DFT results

| Compound | Symmetry | System | Theory | Remark | Quadrupole coupling constant C_Q(²⁷Al) [MHz] | Voronoi spin population of the atom [electrons] |
|---|---|---|---|---|---|---|
| alpha-Al2O3 | R-3c | Zr on Al's site next to interstitial H, charge +1, spin 1/2, about C1 symmetry, nucleus: Al with 6 O at 1.83 to 2.04 Å, 3.36 Å from the atom with the most spin | PBEsol on HSE06 geometries | this charge is never the stable one | 3.32 | 0.006 |
| AlN (aluminum nitride) | - | Li_{Al}, charge 0, spin 1, about Cs symmetry, nucleus: Al with 4 N at 1.87 to 1.91 Å, 1.91 Å from the atom with the most spin | r2SCAN on HSE06 geometries | - | 5.57 | -0.001 |